Calculated properties

* hexagonal ordered Mg₀.₅Cd₁.₅Pd (#191): r²SCAN N(E) within ~0.2 eV of E_F 0.377 states/eV per atom
* rhombohedral AgBaGaPd (#160): HISS+SOC N(E) within ~0.2 eV of E_F 0.449 states/eV per atom, Fermi-surface average of v_F 6.712 10⁵ m/s
* cubic ordered Zr₃In₀.₅Al₀.₅ (#200): HSE N(E) within ~0.2 eV of E_F 0.918 states/eV per atom
* hexagonal Cu₂LaNi₃ (#191), +2.4% biaxial strain in the (0001) plane, other dimensions held: r²SCAN+SOC N(E) within ~0.2 eV of E_F 0.573 states/eV per atom, E(ε) − E(0) 14.95 meV per atom, ⟨σ_∥⟩ (tension positive) 6.500 GPa
* tetragonal AlNi₂ (#139): BLYP N(E) within ~0.2 eV of E_F 0.674 states/eV per atom, Fermi-surface average of v_F 3.880 10⁵ m/s
* orthorhombic LaNi₄Si (#65): r²SCAN N(E) within ~0.2 eV of E_F 0.586 states/eV per atom, direction-averaged ω_p 3.861 eV, ρ × λ (directional average) 12.14 10⁻¹⁶ Ω m²
* hexagonal NTi (#194), started as NiAs type: HSE N(E) within ~0.2 eV of E_F 0.247 states/eV per atom, Fermi-surface average of v_F 5.098 10⁵ m/s
* tetragonal Cd₂Ru (#123), on the lattice of RuIn2: DFT-LDA N(E) within ~0.2 eV of E_F 0.803 states/eV per atom
* W2GaC (P63/mmc), at 6 GPa: HSE N(E) within ~0.2 eV of E_F 0.401 states/eV per atom
* IrRhZnAl (F-43m), -2.4% biaxial strain in the (110) plane: optB88-vdW N(E) within ~0.2 eV of E_F 0.254 states/eV per atom, Fermi-surface average of v_F 8.971 10⁵ m/s, E(ε) − E(0) 20.46 meV per atom, ⟨σ_∥⟩ (tension positive) -10.46 GPa
* monoclinic AgBS₂ (#12): DFT-LDA N(E) within ~0.2 eV of E_F 0.327 states/eV per atom
* tetragonal BaCa₂LaNi (#123): r²SCAN+rVV10 N(E) within ~0.2 eV of E_F 0.851 states/eV per atom
* rhombohedral Nb₂W₅ (#166), +1% biaxial strain in the (0001) plane: HSE N(E) within ~0.2 eV of E_F 0.350 states/eV per atom, E(ε) − E(0) 3.666 meV per atom
* hexagonal AlNb (#194): DFT-LDA N(E) within ~0.2 eV of E_F 0.721 states/eV per atom, Fermi-surface average of v_F 4.695 10⁵ m/s
* cubic GaLiMoOs (#216), on the lattice of LiMoOsAl: r²SCAN+SOC N(E) within ~0.2 eV of E_F 0.105 states/eV per atom
* orthorhombic GaGe₂InSr₂Zn₄ (#38): PBEsol+D3(BJ) N(E) within ~0.2 eV of E_F 0.244 states/eV per atom